## [As(OH)3](aq), trigonal pyramidal, singlet
B3LYP-D4/C-PCM with no outer waters results
minimum arsenic–oxygen bond length to an OH ligand: 1.812 angstrom
longest As–O(hydroxo) distance: 1.828 angstrom